Calculated properties

With r²SCAN, we obtain for PaIn in P-6m2, hexagonal a ΔHf of -0.13 eV/atom.
Calculations on Ba3In2P4 in C2/c, monoclinic with HSE yield a ΔHf of -0.95 eV/atom.
With r2SCAN+rVV10, we obtain for AgCuGa2Te2S2 in C2 a ΔHf of -0.43 eV/atom.
Calculations on ErMn6Sn6 in P6/mmm, hexagonal with r²SCAN yield a ΔHf of -0.18 eV/atom.